{"compound": "InGaZnO4 with an amorphous structure", "system": "O atom (bonded to 2 In and 2 Zn; 3.63 Å from the defect) at an O vacancy (charge 0; the missing O was bonded to 3 In and 1 Zn; nearest metals Zn at 1.6 Å, In at 1.6 Å, In at 2.3 Å, In at 2.5 Å and Ga at 3.6 Å)", "method": "r2SCAN meta-GGA", "remark": "not checked against measurements; a learned potential made the glass; with the core hole its sign may differ", "O 1s XPS binding energy shift (initial-state approximation) referenced to the mean of all O sites in the defect-free film [eV]": 0.49, "initial-state chemical shift of the O 1s XPS binding energy from the same atom's defect-free value [eV]": -0.10}